Computed values

Compound, Symmetry, Functional, Result
HfNbNiGe₂, "C2/m, no. 12", DFT-r2SCAN, nearest neighbours (Ni–Ge) 2.28 Å; nearest neighbours (Nb–Ge) 2.66 Å; nearest neighbours (Hf–Ge) 2.70 Å
RuIr3Si2, Pmc21, DFT-r2SCAN, volume 13.3 Å³ per atom
Mn2GaC MAX phase, P63/mmc, DFT-r2SCAN, formation energy -0.17 eV per atom
TiPd₁₂Bi₃, "P4/mmm, no. 123", DFT-r2SCAN, formation energy -0.32 eV per atom
Mg₂TiRh₄Ge, "P4/mmm, no. 123", DFT-r2SCAN, formation energy -0.75 eV per atom
SrCuAlSi2, I-4m2, DFT-r2SCAN, quadrupole coupling size (Cu) 10.1 MHz; highest NQR line (Cu) 5.03 MHz; field gradient Vzz (Al) -1.41 ×10²¹ V/m²; field gradient's asymmetry (Al) 0.00; quadrupole coupling size (Al) 5.00 MHz; highest NQR line (Al) 1.50 MHz
VCoIr₆, "P4/mmm, no. 123", DFT-r2SCAN, net magnetic moment 0.00 μB per atom
MnFe₃Nb₈O₂₄, "P1, no. 1", r²SCAN+U shifted to the HSE06 gap, refractive index at 589 nm (along b) 2.35; refractive index at 589 nm (nearly perpendicular to the bc plane) 2.46; refractive index at 589 nm (at 5° from c) 2.49